DFT results

Na2NiCrF7 in Imma (-0.5% biaxial strain in the (001) plane) was studied in r2SCAN, where its average electron effective mass equals 2.47 m₀.